Simulation summary

## Sn2Sr4PO7 (space group Cm), near configuration
DFT-HSE06 results
remark: doubtful: it includes the strain energy of another functional's geometry
defect pairing energy (negative when pairing is favourable): -4.204 eV

## Ta4CrCo7 (space group P2/m), far pair
PET-OMat-S (machine-learned potential) results
defect pairing energy (negative when pairing is favourable): -0.069 eV

## Ga6AuCu5Mn6 (space group C2/m), near configuration
MACE-MPA-0 (machine-learned potential) results
defect pairing energy (negative when pairing is favourable): -0.074 eV

## Sc7NaC6 (space group P1), near configuration
DFT-PBEsol results
remark: doubtful
defect pairing energy (negative when pairing is favourable): 0.338 eV

## Mo9W10Hf2C21 (space group P-62m), two solute atoms far from each other
DFT-PBEsol results
remark: doubtful
defect pairing energy (negative when pairing is favourable): -0.034 eV

## Ge8SnSe7 (space group Pm), pair in the middle configuration
SCAN+rVV10 results
remark: doubtful: it includes the strain energy of another functional's geometry
defect pairing energy (negative when pairing is favourable): -0.882 eV

## Al7Cd2GeAs8S2 (space group Pm), near configuration
DFT-r2SCAN results
remark: doubtful: a label or description may not fit the structure that was computed
defect pairing energy (negative when pairing is favourable): -0.133 eV

## BiIn8As9 (space group Cm), pair in the middle configuration
DFT (LDA) results
remark: doubtful: it includes the strain energy of another functional's geometry
defect pairing energy (negative when pairing is favourable): -0.037 eV

## Al4In4S7I (space group Cm), two solute atoms far from each other
PET-MAD-S 1.6 (machine-learned potential) results
defect pairing energy (negative when pairing is favourable): 0.213 eV

## Ti7VMo4Co4 (space group Fd-3m), far pair
DFT-HSE06 results
remark: doubtful: it includes the strain energy of another functional's geometry
defect pairing energy (negative when pairing is favourable): 0.285 eV

## BiCd7Se8 (space group Cm), near configuration
DFT-PBEsol results
remark: doubtful: the cell, or its vacuum, may be too small for this result
defect pairing energy (negative when pairing is favourable): -0.516 eV

## Ga8PGeAs5Sb (space group P1), two solute atoms far from each other
DFT-PBEsol results
remark: doubtful: the reference from which the result counts may be unsound
defect pairing energy (negative when pairing is favourable): -0.161 eV

## K3Ag3Os3I2Cl16 (space group P1), close pair
HSEsol results
remark: doubtful: it includes the strain energy of another functional's geometry
defect pairing energy (negative when pairing is favourable): -0.078 eV

## Si35C33O2 (space group P1), pair in the middle configuration
DFT-PBEsol results
remark: doubtful: the cell isn't fully relaxed
defect pairing energy (negative when pairing is favourable): 0.819 eV

## Bi6S11I (space group Cm), two solute atoms far from each other
r2SCANh results
remark: doubtful: it includes the strain energy of another functional's geometry
defect pairing energy (negative when pairing is favourable): -0.529 eV

## W4SiSe7 (space group P-6m2), near configuration
DFT-HSE06 results
remark: doubtful: it includes the strain energy of another functional's geometry
defect pairing energy (negative when pairing is favourable): -0.748 eV

## PbMg7Ge4 (space group C2/m), near configuration
DFT-r2SCAN results
remark: doubtful: the cells may differ in a second way, such as a distortion that only some of them made, so their differences needn't come from the stated change
defect pairing energy (negative when pairing is favourable): 0.032 eV

## Al12Ga9In3Ge2As22 (space group P1), near configuration
r2SCAN+D3(BJ)-ATM results
remark: doubtful: the reference from which the result counts may be unsound
defect pairing energy (negative when pairing is favourable): -0.422 eV

## Sc5CNCl7 (space group P-1), far pair
MS-B86bl results
remark: doubtful: it includes the strain energy of another functional's geometry
defect pairing energy (negative when pairing is favourable): -0.798 eV

## In7CdSe8 (space group P-6m2), near configuration
GAM results
remark: doubtful: it includes the strain energy of another functional's geometry
defect pairing energy (negative when pairing is favourable): -0.994 eV

## Al6BeP2As5 (space group C2), pair in the middle configuration
r2SCAN+D3(BJ) results
remark: doubtful: it includes the strain energy of another functional's geometry
defect pairing energy (negative when pairing is favourable): -0.155 eV

## SnBGe10 (space group P1), pair in the middle configuration
PET-OMAD-S (machine-learned potential) results
defect pairing energy (negative when pairing is favourable): 0.086 eV

## SnAl6In2Sb7 (space group Imm2), two solute atoms far from each other
r2SCAN+SOC results
remark: doubtful: it includes the strain energy of another functional's geometry
defect pairing energy (negative when pairing is favourable): -0.150 eV

## Al8FeMn7 (space group I4/mmm), near configuration
PET-OMat-S (machine-learned potential) results
remark: doubtful: the cells may differ in a second way, such as a distortion that only some of them made, so their differences needn't come from the stated change
defect pairing energy (negative when pairing is favourable): -0.046 eV

## Au11CuSi2 (space group Cm), two solute atoms far from each other
DFT-HSE06 results
remark: doubtful: it includes the strain energy of another functional's geometry
defect pairing energy (negative when pairing is favourable): 0.101 eV

## Ga6Cu5ScSi (space group P1), two solute atoms far from each other
DFT-HSE06 results
remark: doubtful: it includes the strain energy of another functional's geometry
defect pairing energy (negative when pairing is favourable): -0.010 eV

## AlMnY3PS6 (space group P1), near configuration
MACE-MPA-0 (machine-learned potential) results
remark: not the ground state
defect pairing energy (negative when pairing is favourable): 0.669 eV

## Sc4B7C (space group Pmm2), pair in the middle configuration
SCAN results
remark: doubtful: it includes the strain energy of another functional's geometry
defect pairing energy (negative when pairing is favourable): 0.131 eV

## Mg8C8GeN15 (space group P1), middle pair
DFT-PBEsol results
defect pairing energy (negative when pairing is favourable): -2.418 eV

## CoAl7Ir8 (space group Cmmm), pair in the middle configuration
DFT-HSE06 results
remark: doubtful: it includes the strain energy of another functional's geometry
defect pairing energy (negative when pairing is favourable): 0.414 eV

## Ag9Au2Pt16 (space group Cm), pair in the middle configuration
HISS results
remark: doubtful: it includes the strain energy of another functional's geometry
defect pairing energy (negative when pairing is favourable): 0.043 eV

## Y7RuO12 (space group P1), close pair
DFT-HSE06 results
remark: doubtful: it includes the strain energy of another functional's geometry
defect pairing energy (negative when pairing is favourable): 0.118 eV